According to rev-vdW-DF2, the reaction Mo(N(CH3)2)4* → Mo(CH3NCH2)(N(CH3)2)3* + H* on Mo(321) precovered with 3.0 N(CH3)2 per nm² (surface cell area 1.67 nm²) (remark: this method missed its lab check on clean surfaces' barriers) has an activation energy (E<sub>a</sub>) relative to the adsorbed reactant state of 0.47 eV, a transition-state energy referenced to the vapor-phase reactant of -1.55 eV and a change in apparent activation energy relative to the clean surface, both measured from the gas phase of 2.28 eV.
At the r²SCAN level, Cl on Se's site next to N on Se's site in 2H-WSe2 (P63/mmc) (2H polytype, at the measured lattice, charge 0, C3v symmetry, local vibrational mode: the highest of 3, 2-fold degenerate) shows a harmonic wavenumber of 613 1/cm, an ω<sub>harm</sub> (reduced displacement set for functional comparison) of 616 1/cm and a harmonic frequency ω with nitrogen-15 substituted for the defect's nitrogen-14 atom of 593 1/cm.
At the r²SCAN level, N migration by the vacancy mechanism in MgO (Fm-3m) (path: the lowest for long-range travel, on O's site, paired with a vacancy of O, charge -1) (remark: not checked against measurements) shows a barrier height for migration of 5.23 eV.
At the HSE06 ΔSCF level, an N atom (bonded to 2 Si at 1.73 to 1.76 Å and 1 Ga at 1.98 Å; 0.0 Å from the defect's centre; 1.3 Å into the amorphous Si3N4 from the interface at the Ga face (0001) of GaN) at an N dangling bond (backed by two Si and one Ga) (charge +1; 1.3 Å into the amorphous Si3N4 from the interface at the Ga face (0001) of GaN) in a stack of Si3N4 on the polar faces of GaN (remark: atoms' shifts narrowly missed their lab check; one small model of the interface; includes a wider rearrangement of the stack) shows a N 1s core-level shift (CLS) referenced to the same atom in the defect-free cell of -0.99 eV.
According to RPBE on rescaled r2SCAN geometries, decohesion between adjacent (001) planes in PtSi (Pnma) (MnP type, b < a < c, cleaved between planes spaced 0.98 Å apart, Si-terminated on both sides, reconstructed 5.61 × 7.22 Å surface cell) (remark: not checked against measurements; in r2SCAN the structure is unstable, or nearly so, even before it's strained) has a work of cleavage into two relaxed surfaces with the energetically most favourable structure found at the r2SCAN level of 2.17 J m-2.
According to HSE06 on r2SCAN geometries, an O atom (bonded to 1 In and 2 Ga; to 3 Ga without the defect; 3.50 Å from the defect) at interstitial H (charge +1; as a hydroxyl; nearest metals Ga at 2.4 Å, Ga at 2.6 Å, In at 2.6 Å, Zn at 2.8 Å and In at 3.3 Å) in amorphous indium gallium zinc oxide with an atomic ratio of In:Ga:Zn = 1:4:1 (remark: such values missed their lab check; a learned potential made the glass; includes a lasting rearrangement of the glass) has a ¹⁷O NMR quadrupolar coupling parameter C_Q of 5.65 MHz.
According to DFT-LDA, monoclinic (P21/c) Hf0.5Zr0.5O2 with Y on 6.25% of the cation sites and Cl on 3.12% of the anion sites (stress-free, one quasi-random Hf15Zr15Y2O62Cl2 cell) (remark: not checked against measurements) has an orientationally averaged ε<sub>∞</sub> of 5.18.
According to PBEsol on r2SCAN geometries, one impact of a neutral 25 eV Ar atom on cristobalite (α) SiO<sub>2</sub>(101) holding 4.9 OCH<sub>3</sub> per nm² (incident along the normal, on a line that passes 2.00 Å from H 1.9 Å above the top and 1.51 Å from H 0.6 Å above the top, slab at 0 K, at the moment of the greatest force on the projectile) (remark: not checked against measurements; one trajectory, not a mean) has a potential energy V (zero for the slab at rest with the projectile far away) of 11.73 eV.
According to r²SCAN, an O atom (bonded to 2 In and 1 Ga; 3.27 Å from the defect) at an O vacancy holding one H (charge +1; as H on metal; the missing O was bonded to 2 In and 2 Ga; nearest metals Ga at 1.9 Å, In at 2.3 Å, Ga at 2.5 Å, In at 2.8 Å and Ga at 3.6 Å) in amorphous indium gallium zinc oxide with an atomic ratio of In:Ga:Zn = 2:3:1 (remark: such values missed their lab check; a learned potential made the glass) has a ¹⁷O NMR quadrupolar coupling parameter C_Q of 5.58 MHz and a η (EFG) of 0.27.
According to ωB97X-D3(BJ), SiH<sub>2</sub>Cl<sub>2</sub> + GeH<sub>2</sub> → GeH<sub>2</sub>ClSiH<sub>2</sub>Cl (insertion, gas phase) has an entropy of activation at 298 K and 1 bar (singlet pathway, from separated reactants) of -151.4 J/(mol K) and a ZPE contribution to ΔH‡ relative to the separated reactants on the singlet surface of 9.4 kJ/mol.
According to GGA-PBEsol, the band of the antisymmetric Hf-O stretch of O bonded to C and Hf (mixed with the O-C stretch of CH3 bonded to O; one mode per cell) at the reacting site after the step Si-H* + Hf(OMe)4 → Si-Hf(OMe)3* + MeOH on Si(100)-(2×1) with the dangling bond of each dimer atom saturated by H (cell area 1.2 nm²) (remark: not checked against measurements; the product may have lower forms; rough, from few k-points) has a sum of the two in-plane components of the infrared intensity per cell of 95 km/mol.
According to r2SCAN+rVV10, B3-type ZnO with cation-site occupancies of 16.7% Li and 16.7% Sc (0 GPa, Zn<sub>32</sub>Li<sub>8</sub>Sc<sub>8</sub>O<sub>48</sub> quasirandom supercell, single configuration) (remark: not checked against measurements) has a lattice constant a of 4.556 Å.
At the binary-encounter-Bethe (BEB) theory on G0W0 levels//ωB97X-D3(BJ) level, gaseous YCp2H (name: bis(cyclopentadienyl)hydridoyttrium) (remark: not checked against measurements) shows an electron-impact ionization rate constant (Maxwellian EEDF, T<sub>e</sub> = 2 eV) of 1.6e-15 m³/s, an electron-impact ionization rate constant (Maxwellian EEDF, T<sub>e</sub> = 3 eV) of 9.9e-15 m³/s, an electron-impact ionization rate constant (Maxwellian EEDF, T<sub>e</sub> = 5 eV) of 5.2e-14 m³/s and an electron-impact ionization rate constant (Maxwellian EEDF, T<sub>e</sub> = 10 eV) of 2.3e-13 m³/s.
According to harmonic transition-state theory on rev-vdW-DF2, the reaction SiH2I2* → SiH2I* + I* on Si-terminated IrSi(011) (axes b < a < c) precovered with 8.9 Cl per nm² (1.57 nm² cell) (remark: this method missed its lab check on clean surfaces' barriers; DFT didn't follow the whole path) has a log10 of the reverse rate coefficient in s⁻¹ per surface site at 300 °C, for unit coverages of the reacting species of -4.2.
At the HSE06 on r2SCAN geometries level, an O atom (bonded to 1 In and 2 Ga; 3.59 Å from the defect) at an O vacancy with one H 2.8 Å away (charge -1; as H on metal; the missing O was bonded to 3 Ga; the metals nearest to the vacant site are Ga at 1.5 Å, Ga at 1.7 Å, Ga at 2.2 Å, Ga at 3.2 Å and Ga at 3.3 Å) in non-crystalline In-Ga oxide of metal composition In:Ga = 1:5 (remark: such values missed their lab check; a learned potential made the glass; metals trap two of the electrons, and in HSE06 such forms are almost never as stable as charge +1) shows a ¹⁷O NMR quadrupolar coupling parameter C_Q of 4.54 MHz.
According to PBEsol on r2SCAN geometries, the point defect Hf<sub>Al</sub> in Al (Fm-3m) (remark: not checked against measurements) has a solution energy of Hf relative to bulk Hf of -0.86 eV.
At the r²SCAN level, an F-decorated regular Ge-Ge bond near the GeO<sub>2</sub>/Ge(001) interface (located in Ge, interface 1 at a distance of 1.1 Å) (remark: one site in one model; not checked against measurements) shows a passivation energy E<sub>pass</sub> vs. molecular F<sub>2</sub> (E<sub>F</sub> = E<sub>v</sub> + E<sub>g</sub>/2 of Ge, exothermic if negative) of -2.58 eV and an energy change on passivation by HF, giving off 1/2 H<sub>2</sub>, with the Fermi level at the centre of the germanium band gap (negative if energy is released) of 0.24 eV.
At the r²SCAN level, an O atom (bonded to 2 In and 1 Ga at 1.86 to 2.19 Å) in amorphous indium gallium zinc oxide with an atomic ratio of In:Ga:Zn = 3:1:1 (quenched, defect-free, sample ID 8) (remark: such values missed their lab check; a learned potential made the glass) shows a ¹⁷O NMR quadrupolar coupling parameter C_Q of 5.30 MHz and a η (EFG) of 0.55.
At the HSE level, the Si<sub>Hf</sub>-Sc<sub>Hf</sub> associate in o-HfO<sub>2</sub> (Pca2<sub>1</sub>) (lowest formation energy configuration for each q) (remark: the pair may not be bound; not checked against measurements) shows a transition level ε(-2/-3) measured from the VBM of 5.27 eV, a pressure derivative of the (-2/-3) level position above the valence-band maximum of 36 meV/GPa and a pressure coefficient of E<sub>C</sub> − ε(-2/-3) of -27 meV/GPa.
According to DD-r2SCAN, the Mg<sub>Si</sub>-B<sub>Si</sub> associate in 4H-SiC (kk configuration on Si sites, total magnetic moment 3 μ_B for q = 0 and 2 μ_B for q = -1, metastable configuration for q = -1) (remark: the spin is unsure; such values missed their lab check) has a Franck–Condon energy E<sub>FC</sub> in final charge state 0, from the ground-state geometry of initial charge state -1 of 0.30 eV, a Huang–Rhys factor on the q = 0 potential energy surface, starting from the q = -1 structure of 4.6, an accepting-mode phonon energy ħΩ for charge state 0, along the 0/-1 configuration coordinate of 55 meV, a Franck–Condon energy E<sub>FC</sub> in final charge state -1, from the ground-state geometry of initial charge state 0 of 0.31 eV, a Huang–Rhys factor on the q = -1 potential energy surface, starting from the q = 0 structure of 4.3 and an accepting-mode phonon energy ħΩ for charge state -1, along the 0/-1 configuration coordinate of 63 meV.
At the HSE06 on r2SCAN geometries level, an O atom (bonded to 1 In and 2 Ga; 3.27 Å from the defect) at an O vacancy (charge +2; the missing O was bonded to 1 In and 2 Ga; nearest metals Ga at 2.1 Å, In at 2.3 Å, Ga at 2.4 Å, Ga at 3.0 Å and In at 3.5 Å) in amorphous In-Ga oxide (In:Ga = 1:1) (remark: such values missed their lab check; a learned potential made the glass) shows a ¹⁷O NMR quadrupolar coupling parameter C_Q of 6.19 MHz.
At the r²SCAN level, an O atom (bonded to 3 In; 3.42 Å from the defect) at interstitial H (charge -1; as a hydroxyl; nearest metals Zn at 2.5 Å, Zn at 2.6 Å, In at 2.7 Å, In at 2.7 Å and In at 2.8 Å) in amorphous In-Zn oxide (In:Zn = 5:1) (remark: such values missed their lab check; a learned potential made the glass; it may ionize in a larger cell; metals trap two of the electrons, and in HSE06 such forms are almost never as stable as charge +1) shows a ¹⁷O NMR quadrupolar coupling parameter C_Q of 4.17 MHz and a η (EFG) of 0.47.
At the HSE06//r2SCAN+rVV10 level, the reaction HCl(g) → HCl(surface, split or whole) on amorphous Si<sub>2</sub>N<sub>2</sub>O functionalized with 1.7 NH<sub>2</sub>, 3.4 OH and 3.4 NH nm⁻², plus 5.1 adsorbed HCl nm⁻² (1.18 nm² surface cell) (remark: not checked against measurements; a rebuilt layer, which a real surface needn't reach; its edge-sharing tetrahedra may be unusually reactive; one patch of a glass that a learned potential made; the starting surface has a lower form) shows an average ΔE of reaction over the coverage range from zero to the present coverage of -1.01 eV and a mean differential reaction energy over the coverage step from 3.4 per nm² to this coverage of -0.76 eV.
At the PBEsol on HSE06 geometries level, the point defect Ni<sub>C</sub> in C (Fd-3m) (charge +1, spin 1/2, about C2v symmetry, nucleus: Ni with 4 C at 1.75 to 1.78 Å, part of the defect and with the most spin) (remark: transition-metal guests' couplings missed their lab check; much of the isotropic part may be the PAW potential's error; the orbital term is left out, and may be large) shows a ⁶¹Ni isotropic hyperfine coupling constant a<sub>iso</sub> of 4.90 MHz.
At the r2SCAN+rVV10 level, the reaction Si-O + HBr → Si-Br + H-O of one molecule with one Si-O bond in non-crystalline SiO<sub>2</sub> with 1 mol of OH per 6 mol of Si (simulation cell Si<sub>36</sub>O<sub>75</sub>H<sub>6</sub>) (product state, one 1.61 Å Si–O bond chosen for a low-energy product, attacked Si bonded to 4 O, leaving O bonded to 2 Si at 141° to the reacting bond) (remark: the glass is a bond-switching model) shows a Bader charge on the attacked Si atom of 3.14 e, a QTAIM charge of the leaving O atom of -1.48 e, a Bader charge of the molecule-derived Br of -0.68 e and a Bader charge on the transferred H atom of 0.67 e.
According to harmonic transition-state theory on RPBE//rev-vdW-DF2, the elementary step MoF<sub>5</sub>* → MoF<sub>4</sub>* + F* on tetragonal MoSi<sub>2</sub>(112) (Si termination) with CH<sub>3</sub> pre-adsorbed at 6.5 per nm² (surface cell area 1.24 nm²) (remark: the surface itself rearranges; the layer rearranges into a higher form than its reference, and a lower one may exist; the layer has a lower arrangement that the search missed; the saddle has no imaginary mode on a rigid slab; may include a further rebuilding of the surface; may be too fast, as any rise to the separated fragments isn't counted; the reactant is unbound in this method, so this means little) has a lg(k<sub>fwd</sub>/s⁻¹) at 200 °C of 7.6, a lg(k<sub>fwd</sub>/s⁻¹) at 300 °C of 8.4 and a lg(k<sub>fwd</sub>/s⁻¹) at 400 °C of 9.0.
At the ωB97M-V/SMD//B3LYP-D4 level, the first transition state in the aqueous cleavage of the Hf-O bond of HfF3-OHf(OH)3 (a cluster model of HfO2) by HF with H3O⁺ (3 further explicit waters, etchant at 1 mol/L, its parts already together, a path on which the metal first binds the new group; at this point: Hf-F forms) shows a Hf-O Wiberg bond order (bond to the leaving group) of 0.49, a q<sub>IAO</sub>(central Hf) of 1.90 e, a partial charge on the leaving oxygen from intrinsic atomic orbital analysis of -0.80 e and a Wiberg bond order (WBO) of the forming hafnium–fluorine bond of 0.10.
At the optB88-vdW//rev-vdW-DF2 level, Ti(N(CH3)2)2Cl2 adsorbed on Al-terminated γ-TiAl(110) precovered with 7.3 Cl per nm² (surface cell area 1.37 nm²) (remark: the same calculation in rev-vdW-DF2 missed its lab check on clean surfaces; the surface itself rearranges; the layer rearranges into a lower form than its reference; the layer has a lower arrangement that the search missed; the search may have missed a lower arrangement of the layer; may include a further rebuilding of the surface; the layer is metastable) shows a surface binding energy of the adsorbate, E<sub>b</sub> (negative if bound) of -1.13 eV.
At the transition-state theory on r2SCAN+rVV10 with rev-vdW-DF2's prefactor level, an isolated Y adatom on clean β-Mo<sub>2</sub>N(001) (remark: this method missed its lab check on barriers; the slab's magnetism may be an artefact) shows a hopping rate per path in the easiest direction at 25 °C of 0.0062 s⁻¹, a hopping rate per path in the easiest direction at 100 °C of 4.8 s⁻¹, a hopping rate per path in the easiest direction at 250 °C of 9300 s⁻¹ and a hopping rate per path in the easiest direction at 400 °C of 620000 s⁻¹.
At the r²SCAN level, an O atom (bonded to 1 In and 3 Zn; 3.64 Å from the defect) at interstitial H (charge -1; as a hydroxyl; nearest metals Zn at 2.4 Å, Zn at 2.5 Å, Zn at 2.7 Å, Zn at 2.8 Å and In at 2.8 Å) in non-crystalline In-Zn oxide of metal composition In:Zn = 1:5 (remark: not checked against measurements; a learned potential made the glass; it may ionize in a larger cell; metals trap two of the electrons, and in HSE06 such forms are almost never as stable as charge +1; includes a lasting rearrangement of the glass; without the cell's charged background, about 0.2 eV higher per unit of positive charge; with the core hole its sign may differ) shows an initial-state ΔBE(O 1s) vs. the O mean in the defect-free film of -0.28 eV and a ΔE<sub>B</sub>(O 1s, initial state) with respect to the same site in the defect-free cell of 0.13 eV.
According to r2SCAN+rVV10, the reaction BCl3(g) → BCl2* + Cl* (dissociative adsorption; BCl2 goes to the Ge rest atom and Cl to the Ge adatom) at an adatom and the nearest rest atom (bare Ge and bare Ge) on clean Ge(111)-2×2 with adatoms (1.66 nm² cell) has a d_B-Ge (new bond, final state) of 2.06 Å and a d_Cl-Ge (new bond, final state) of 2.20 Å.
According to r2SCAN+rVV10, a surface W atom (bonded to 10 W, and to N of the adsorbate; 0.1 Å above the adsorbate-free surface's top heavy atom) beside intact adsorbed HNMe2 on clean (110) surface of tungsten (surface coverage 0.88 nm⁻²) has a length of the shortest tungsten–tungsten bond of 2.74 Å, a maximum bond distance r<sub>max</sub>(W–W) of 3.20 Å and a W–N bond length to the adsorbate of 2.31 Å.